{"formula": "CdHgSeTe", "sg": "R3m, rhombohedral", "xc": "DFT-PBE", "unit cell dimension a [Å]": 4.553, "unit-cell parameter c [Å]": 22.28, "D_calc [g/cm3]": 6.471, "average distance from each atom to its closest neighbor [Å]": 2.752, "shortest interatomic contact [Å]": 2.716}
{"formula": "TiPdSi2", "sg": "Pmn21", "case": "(100) surface, 7.8 Å film", "xc": "PET-MAD-S 1.6 (machine-learned potential)", "γ_surf [J/m^2]": 1.4}
{"formula": "Ga2AlAsNP", "sg": "C2221, orthorhombic", "xc": "PET-OMAD-S (machine-learned potential)", "ΔH_f [eV per atom]": -0.5}
{"formula": "ZnCdMn4S8", "sg": "F-43m, cubic", "xc": "SevenNet-l3i5 (machine-learned potential)", "volume per atom [Å3/atom]": 18}
{"formula": "Ti3MoSi3Ge", "sg": "Pmm2, orthorhombic", "case": "Ga_Si (site 3 of 3), 8.33% Ga-doped, at a (001) biaxial strain of -2.4% (ordered structure's axes)", "xc": "DFT-PBE", "electronic density of states near the Fermi level (within about 0.4 eV) [states/eV per atom]": 0.639}
{"formula": "Ga4LuIn3O12", "sg": "R3, rhombohedral", "xc": "DFT-PBEsol", "D_calc [g/cm3]": 7.075, "average distance from each atom to its closest neighbor [Å]": 2.006, "unit cell dimension a [Å]": 5.364, "unit-cell parameter c [Å]": 27.98, "average distance from Lu to its 6 nearest neighbors [Å]": 2.254, "average distance from In to its 6 nearest neighbors [Å]": 2.188}
{"formula": "MgCd4ZnSe6", "sg": "Pm, monoclinic", "xc": "BLYP", "calculated bandgap energy [eV]": 1.1}
{"formula": "WMoO6", "sg": "P4cc", "case": "N substituting for O (next to 1 W), 1 in 24", "xc": "DFT (r2SCAN)", "calculated widest DOS gap near the Fermi level E_F [eV]": 0.596, "calculated electronic gap between occupied and empty levels [eV]": 0.000}